{"formula": "SrGeO3", "sg": "P-1, No. 2", "xc": "a fit to the RPA's screening (on r2SCAN's bands)", "inverse screening length [Å⁻¹]": 1.36}
{"formula": "Bi6RuO12 (bismuth ruthenium oxide)", "sg": "R-3, No. 148", "case": "temperature: 300", "xc": "Boltzmann equation in PET-MAD, on a structure that the potential relaxed and DFT didn't", "phonon ⟨Γ/ω⟩ at 300 K (MLIP, BTE) [%]": 8.14}
{"formula": "Mg3N2 (magnesium nitride)", "sg": "P-3m1, No. 164", "xc": "HSE06", "calculated direct gap E_g^dir [eV]": 2.83, "theoretical density [g/cc]": 2.94, "energy relative to competing phases [meV per atom]": 132, "observed": "Mg3N2 (anti-bixbyite, Ia-3): band gap = 2.8 eV; Mg3N2 (body-centred cubic, Ia-3): density = 2.71 g/cm³"}
{"formula": "Nb2H3", "sg": "Fdd2", "case": "(111) surface", "xc": "r2SCAN", "specific surface energy [J m-2]": 1.20}
{"formula": "Ba6O5 (barium oxide)", "sg": "P4/mmm, No. 123", "xc": "optB86b-vdW", "magnetic moment [μB per atom]": 0.00}
{"formula": "Pb4Zr3TiO12 (lead zirconium titanium oxide)", "sg": "Cm, No. 8", "xc": "HSE06", "calculated bandgap energy [eV]": 4.01}
{"formula": "(10-1)-oriented orthorhombic CaFeO3 surface", "xc": "r2SCAN", "work function φ [eV]": 5.59}
{"formula": "Ca3Y2C10 (calcium yttrium carbide)", "sg": "C2/m, No. 12", "xc": "r2SCAN", "mean atomic volume [Å3/atom]": 14.9}
{"formula": "(100)-oriented SiC surface", "sg": "Pnnm, No. 58", "xc": "r2SCAN", "E_vac − E_VBM [eV]": 5.72, "observed": "SiC (phase not stated): ionisation energy = 6.46 eV (p-type; sum of electron affinity and band gap)"}
{"formula": "Ba2LaMoO6 (barium lanthanum molybdenum oxide)", "sg": "C2/m, No. 12", "xc": "r2SCAN+U", "magnetic moment [μB per atom]": 0.00}
{"formula": "Y2Cu3Zn8Ga6", "sg": "R-3m", "xc": "r2SCAN", "intrinsic resistivity at 300 K [micro-ohm cm]": 18.4}
{"formula": "Tb4YN3 (terbium yttrium nitride)", "sg": "P63/mmc, No. 194", "xc": "r2SCAN", "formation enthalpy [eV per atom]": -1.44}